According to DFT (PBEsol), CoAg (Cmmm) (on the lattice of CoCu) has an average distance from each atom to its closest neighbor of 2.397 Å and an average Ag-site bond length (12 nearest neighbors) of 2.503 Å.